DFT results

Within DFT (r2SCAN), Al11 Ca1 Fe1 (space group C2/m) is found to have a largest sphere-integrated spin magnetisation of 1.84 μB. Within DFT (r2SCAN), ZrCuGa (space group P63/mmc) is found to have a C_abs/V of a small sphere in water (400–700 nm) of 15 μm²/μm³ and a C_abs/V of a small sphere in water (700–1350 nm) of 6.8 μm²/μm³. Ni7 V5 (space group C2/m) was studied in DFT (r2SCAN), where its net spin moment equals 0.00 μ_B/atom. Within DFT (r2SCAN), Ca1 H8 Hf1 Na2 (space group I4̄) is found to have a ΔE_hull of 69 meV atom⁻¹, a cohesive energy (E_coh) of 2.87 eV atom⁻¹, a ρ_calc of 3.20 g/cc and a ΔEf with SOC of -0.426 eV atom⁻¹. Ba2 Cu1 O6 Te1 (space group I4/mmm) was studied in DFT (r2SCAN), where its Ba 5p orbital occupancy per atom equals 5.9, its occupied Ba 5p band centre relative to the VBM equals -10.53 eV, its Cu 3d orbital occupancy per atom equals 9.2, its occupied Cu 3d band centre relative to the VBM equals -2.09 eV, its Te 5s orbital occupancy per atom equals 0.7 and its occupied Te 5s band centre relative to the VBM equals -9.60 eV. Within DFT (r2SCAN), Al5 Mg1 Sc2 (space group Amm2) is found to have an elastic constant C44 of 47.8 GPa, an elastic constant C55 of 64.8 GPa and an elastic constant C66 of 75.7 GPa. Ce1 Cl2 Rb2 S2 (space group I4/mmm) was studied in r2SCAN+rVV10, where its effective mass of holes in the a–b plane equals 0.47 mₑ. Al3 Am1 Eu1 O7 (space group Cmm2) was studied in DFT (r2SCAN), where its shortest Al–O distance equals 1.73 Å, its shortest Am–O distance equals 2.43 Å and its shortest Eu–O distance equals 2.48 Å. BaSr7Fe8O24 (space group Pm-3m) was studied in r2SCAN+U, where its calculated energy band gap equals 0.00 eV. Within r2SCAN+rVV10, C₂₀H₁₈FeO (space group P2₁) is found to have an electron effective mass m* of 6.30 mₑ. Within DFT (r2SCAN), Be1 F6 Lu1 Rb1 (space group P2₁/m) is found to have a hole effective mass along the b axis of 15 mₑ and a hole effective mass along [001] of 38 mₑ. B1 Cu1 Mg1 Rh2 (space group P4/mmm) was studied in DFT (r2SCAN), where its shortest Cu–B distance equals 1.95 Å, its shortest Rh–B distance equals 2.04 Å and its shortest Mg–Rh distance equals 2.82 Å. Within DFT (r2SCAN), Li2 O4 Pb1 Sr1 (space group I4̄2m) is found to have a ΔE_hull of 27 meV atom⁻¹, a cohesive energy (E_coh) of 4.34 eV atom⁻¹, a ρ_calc of 5.88 g/cc and a ΔEf with SOC of -1.924 eV atom⁻¹. C10H6Br2Cl2CuI2N2 (space group C2/c) was studied in r2SCAN+rVV10, where its average Bader volume per Cl atom equals 31.9 Å³. BaTaF7 (space group P21/m) was studied in DFT (r2SCAN), where its G-modulus equals 23.9 GPa, its Young's modulus E equals 61.0 GPa, its Poisson's ratio ν equals 0.28, its ρ_calc equals 5.72 g/cc, its inverse volume compressibility equals 43.9 GPa and its universal anisotropy equals 0.78. TiNbVSn (space group F-43m) was studied in DFT (r2SCAN), where its formation energy equals -0.26 eV atom⁻¹. Within r2SCAN+U, Mo2 Na1 O8 Pu1 (space group I4̄) is found to have a saturation magnetization of 0.37 T. Ba1 Pb5 Te6 (space group C2/m) was studied in r2SCAN+rVV10, where its calculated SOC-corrected minimum direct gap equals 0.63 eV. Ca7 Pd4 Sr3 (space group C2/m) was studied in DFT (r2SCAN), where its plasma energy equals 2.17 eV, its rms band velocity at the Fermi level equals 3.04 ×10⁵ m/s, its bulk resistivity × electron mean free path equals 34.4 ×10⁻¹⁶ Ω m², its lowest plasma frequency ωp equals 1.91 eV, its ωp,max equals 2.33 eV and its ρ × λ (best axis) equals 30.9 ×10⁻¹⁶ Ω m². Within r2SCAN+rVV10, C₁₂H₁₆OSe₂ (space group P1̄) is found to have an electron effective mass for density of states calculations of 5.1 mₑ, an effective density of states in the conduction band at 300 K of 2.9e+20 cm^-3, an energy difference between the first and second conduction bands of 0.01 eV, a hole effective mass of 5.3 mₑ, a hole density-of-states effective mass of 4.5 mₑ and an effective density of states in the valence band at 300 K of 2.4e+20 cm^-3. Within r2SCAN+U, Cs3FeO3 (space group P21/c) is found to have a G-modulus of 11.4 GPa, a Young's modulus E of 30.1 GPa, a Poisson's ratio ν of 0.32, a ρ_calc of 5.00 g/cc, an inverse volume compressibility of 26.8 GPa and a universal anisotropy of 0.83. Within DFT (r2SCAN), Au1 Ni2 Zn3 (space group P4/mmm) is found to have an orbital-resolved DOS at EF for Ni 3d (eV⁻¹ per Ni atom) of 0.48, an orbital-resolved DOS at EF for Au 5d (eV⁻¹ per Au atom) of 0.11 and an orbital-resolved DOS at EF for Zn 3d (eV⁻¹ per Zn atom) of 0.007. Within DFT (r2SCAN), Mn1 Si2 Zr1 (space group Immm) is found to have a Re(ε) at 633 nm of 5.0 and an ε2 at 633 nm of 19. Ag1 Ba2 Sb4 Zn3 (space group P4̄m2) was studied in r2SCAN+rVV10, where its interband ε2 at 0.5 eV equals 14, its interband ε2 at 0.75 eV equals 9.5, its interband ε2 at 1 eV equals 9.4, its interband ε2 at 1.25 eV equals 9.4, its interband ε2 at 1.5 eV equals 9.1 and its interband ε2 at 2 eV equals 11. ScPd6Pb (space group P4/mmm) was studied in DFT (r2SCAN), where its ħω_p (intraband, unscreened) equals 3.84 eV, its minimum principal-axis bare plasma energy ħω_p,min equals 3.77 eV, its solar absorptance at zero transmittance equals 42 %, its visible light transmittance of a 10 nm film equals 15 %, its spectral extent of optical hyperbolicity equals 0.00 eV and its avg. Im ε_inter for λ from 800 to 2500 nm equals 28. Hf4 N8 Sc3 Zr1 (space group R3̄m) was studied in DFT (r2SCAN), where its interband ε2 at 0.5 eV equals 34, its interband ε2 at 0.75 eV equals 9.1, its interband ε2 at 1 eV equals 3.5, its interband ε2 at 1.25 eV equals 1.8, its interband ε2 at 1.5 eV equals 0.97 and its interband ε2 at 2 eV equals 0.41. Within r2SCAN+rVV10, Cr1 P1 S2 Se2 (space group C2/m) is found to have a principal EFG component Vzz at the Cr site of -2.76 ×10²¹ V/m², an electric field gradient asymmetry η at the chromium nucleus of 0.22, a magnitude of e²qQ/h at the Cr site of 10.0 MHz, a highest Cr NQR frequency of 5.04 MHz, a principal EFG component Vzz at the P site of 2.47 ×10²¹ V/m² and an electric field gradient asymmetry η at the phosphorus nucleus of 0.85. Within DFT (r2SCAN), LaNbSi3 (space group P63/mmc) is found to have a Re(ε) at 633 nm of 11 and an ε2 at 633 nm of 22. Within DFT (r2SCAN), beta-SrGe(PO₄)₂ is found to have a shortest P–O distance of 1.51 Å, a shortest Ge–O distance of 1.83 Å and a shortest Sr–O distance of 2.59 Å. Al1 Mn1 Pd1 Pt1 (space group F4̄3m) was studied in DFT (r2SCAN), where its magnitude of the Mn spin magnetic moment with spin-orbit coupling equals 4.04 μB. Within DFT (r2SCAN), ScCr4Al8 (space group I4/mmm) is found to have a G-modulus of 84.1 GPa, a Young's modulus E of 196 GPa, a Poisson's ratio ν of 0.17, a ρ_calc of 3.80 g/cc, an inverse volume compressibility of 97.7 GPa and a universal anisotropy of 0.08. Within hybrid DFT (HSE06), Ho2 O14 S2 Te2 Zn1 (space group P1̄) (remark: 4f levels left out) is found to have a calculated energy band gap of 5.83 eV.